DFT results

We ran PBEsol on K substituting for Rb in vacancy-ordered double perovskite rubidium hexaiodopalladate(IV) (1-in-8 replacement) and found that its substitution energy E_sub is 0.17 eV.

We ran r²SCAN on Al substituting for Si in Ba2Ga3Si [P-6m2] (1-in-4 replacement) and found that its substitution energy E_sub is 0.12 eV.

When Mg2O8V3(100) [C2/m] (9.8 Å slab) is calculated with HISS, the total magnetic moment per atom is 0.23 μB/atom.

When C2Ga2NbZr3(11-20) [P3m1] (6.5 Å slab) is calculated with HSE06, the theoretical E_gap is 0.00 eV.

We ran r²SCAN on a neutral missing S atom (site 2 of 3) in PtS7Sn3Te [R3m] (24-atom supercell, elemental reference states) and found that its defect formation energy is 1.64 eV.

We ran r2SCAN+D3(BJ)+SOC on LaGa2Si2 [P-3m1] and found that its density of states within about 0.4 eV of the Fermi energy is 0.333 states/eV per atom.

We ran PBEsol on Ge2LaNiPd(100) [P4/nmm] (8.4 Å slab) and found that its vacuum work function is 3.98 eV.

When a neutral missing Te atom (site 1 of 2) in Pt5S2Se6Te2 [Cm] (30-atom supercell, elemental reference states) is calculated with LDA (remark: doubtful: it includes the strain energy of another functional's geometry), the defect formation energy is 2.23 eV.